A neutral Sb-on-Ca antisite (3-fold site) in Ca5SbP2 (I4/mcm) (32-atom cell, from the pure elements) was studied in HSE (remark: doubtful: it includes the strain energy of another functional's geometry), where its formation enthalpy equals 1.9 eV.